Task: estimate the ωB97M-V/C-PCM//B3LYP-D4 result for HF cleavage of Si-C in SiF3-CH2OH(aq), a cluster model of a low-κ film as made or after plasma (3 extra explicit H2O, [etchant] = 1 M, associative pathway) (remark: this method missed its lab check; the change with temperature is unreliable).
Answer: common logarithm of the transition-state theory (TST) rate per bond per second in 1 molar etchant at 80 °C -7.3

Task: estimate the LAK on r²SCAN geometries result for an O atom (bonded to 2 Ga and 1 Zn at 1.81 to 1.92 Å) in amorphous Ga-Zn-O with Ga:Zn = 2:1 (quenched structure 5, no defects) (remark: such values missed their lab check; a learned potential made the glass).
Answer: C_Q(¹⁷O) 4.92 MHz

Task: estimate the r²SCAN+rVV10 result for a C atom (bonded to H, 2 C and Hf; one of 5 alike) of intact adsorbed HfCp(NMe2)3 on surface-fluorinated monoclinic HfO2(001) bearing 7.6 bridging fluorine atoms per square nanometer (adsorption density 0.95 nm⁻²) (remark: one of several forms of this termination; the surface is metastable, as it has a lower form).
Answer: carbon–hydrogen bond length 1.07 Å, minimum C–C bond length 1.40 Å, longest C-C bond distance 1.41 Å, carbon–hafnium bond length 2.65 Å and height above the topmost non-hydrogen atom of the adsorbate-free surface 2.9 Å

Q: What does ωB97M-V//ωB97X-D3(BJ) give for the gas-phase dissociation RuH(hfac)(CO)2⁺ → RuH(CO)2 + hfac⁺ (rearranged) (hfac: hexafluoroacetylacetonato) (remark: not checked against measurements)?
A: The 0 K dissociation energy is 5.73 eV.

Q: What does HSE06 on r²SCAN geometries give for heavily vanadium-doped ZnO (P63mc, 6.25% of the zinc replaced, 2.6×10²¹ dopant atoms/cm³) (periodic dopants in charge state q = 0, undoped lattice parameters from r2SCAN, w/o SOC) (remark: this method missed its lab check)?
A: The calculated doping-induced band gap change between the host-like band edges is -0.184 eV.

Task: estimate the LAK on r²SCAN geometries result for an O atom (bonded to 2 Ga and 1 Zn at 1.82 to 1.93 Å) in amorphous Ga-Zn-O with Ga:Zn = 1:1 (quenched structure 4, no defects) (remark: such values missed their lab check; a learned potential made the glass).
Answer: C_Q(¹⁷O) 5.28 MHz

Q: What does optB88-vdW//rev-vdW-DF2 give for the reaction Ru(acac)2(CO)2* → Ru(CH3C(O)CHC(CH2)O)(acac)(CO)2* + H* on Ru(10-15) precovered with 1.2 acac per nm² (1.69 nm² cell, acac: acetylacetonate) (remark: the same calculation in rev-vdW-DF2 missed its lab check on clean surfaces' barriers)?
A: The forward activation barrier from the adsorbed reactant is 0.30 eV.

Task: estimate the HSE06-D3(BJ)//r²SCAN+rVV10 result for the reaction Mg* + 2 HCl(g) + N2H4(g) → Mg vacancy holding 2 H + MgCl2(N2H4)(g) at a top Mg atom (originally bonded to 5 O) on (100)-oriented MgO with a clean surface (simulation cell with a 1.41 nm² cross-section parallel to the surface) (remark: not checked against measurements).
Answer: overall energy of reaction per atom etched -0.08 eV

Task: estimate the r²SCAN-D4//ωB97X-D3(BJ) result for the reactant complex of the gas-phase protolysis Ir(MeCp)(chd) + HBr → Ir(chd)Br + MeCpH (singlet; MeCpH: 1-methylcyclopentadiene, chd: 1,3-cyclohexadiene) (remark: not checked against measurements).
Answer: enthalpy relative to the separated reactants at 298 K -29.9 kJ/mol

Task: estimate the LAK on r²SCAN geometries result for an O atom (bonded to 1 In and 3 Ga; 2.62 Å from the defect) at interstitial H (charge +1; as a hydroxyl; nearest metals Ga at 2.3 Å, In at 2.4 Å, In at 2.6 Å, Ga at 2.7 Å and In at 2.9 Å) in amorphous In-Ga oxide (In:Ga = 1:2) (remark: such values missed their lab check; a learned potential made the glass).
Answer: C_Q(¹⁷O) 1.98 MHz

Q: What does ωB97M(2) with measured sublimation enthalpies and rev-vdW-DF2's formation energy of the solid give for the reaction 1/2 [ScI3]2(g) + 4 SiCl4(g) + 7/2 H2(g) → ScSi(s) + 3 SiCl3I(g) + 7 HCl(g) (remark: the same calculation in ωB97M-V missed its lab check)?
A: The ΔH(298 K) of reaction is 6.68 eV.

Task: estimate the CCSD(T)//ωB97X-D3(BJ) result for the gas-phase dissociation MoO2Cl2(OH2) → MoO2Cl2 + H2O (remark: not checked against measurements; some of this molecule's thresholds have a large triples correction).
Answer: BDE(0 K) 0.37 eV

Task: estimate the r2SCAN result for vacancy-assisted Mg migration in iridium dioxide (P4_2/mnm) (Ir-site substitutional–vacancy pair, vacancy also on the Ir site) (remark: a structure wasn't relaxed in its final electronic state).
Answer: net Bader charge of the Mg atom in the transition state 1.75 e, local magnetic moment on Mg in the transition state 0.01 Bohr magnetons, relaxation volume ΔV_rel at the transition state 3.7 Å^3 and shortest Mg-O interatomic distance at the saddle point 1.92 Å

Task: estimate the HSE06 at r²SCAN's lattice result for F on O's site next to interstitial H in cubic Sc2O3 (Ia-3) (charge 0, C1 symmetry).
Answer: shortest H–Sc bond length at the defect (80-site supercell, single k-point) 1.953 Å and F–Sc separation averaged over 2 neighbours of the defect's fluorine atom (80-site supercell, single-k-point sampling) 2.183 Å

Task: estimate the PBEsol ΔSCF on r²SCAN geometries result for an O atom (bonded to 3 Al at 1.74 to 1.93 Å; 2.8 Å from the defect's centre; 3.1 Å into the amorphous Al2O3 from the electrode's outer plane) at H on O's site (1.0 Å outside the electrode's outer plane) in a stack of Mo(110)/a-Al2O3/Mo(110) stack with 6.2 extra O atoms per nm² (remark: atoms' shifts narrowly missed their lab check; one small model of the interface; the stack has a lower, rebuilt form).
Answer: ΔEB(O 1s) relative to the same atom in the defect-free system 0.02 eV, O 1s chemical shift due to initial-state effects, relative to the same atom in the defect-free system 0.29 eV and final-state (screening) contribution to the O 1s binding energy shift relative to the same atom in the defect-free structure -0.27 eV

Q: What does r²SCAN ΔSCF give for a Ge–Te defect pair (Ge_Si–Te_Si) in diamond cubic silicon (charge 0, atom: Ge with 3 Si at 2.36 to 2.37 Å and 1 Te at 2.76 Å, part of the defect) (remark: such values missed their lab check; one k-point can split like atoms by about 0.3 eV; less sure, as charge may have moved towards the hole)?
A: The Ge 2p XPS chemical shift vs. Ge on the Si site (q = 0) is -0.06 eV and the final-state contribution to the Ge 2p core-level shift relative to Ge on the Si site in charge state 0 is -0.49 eV.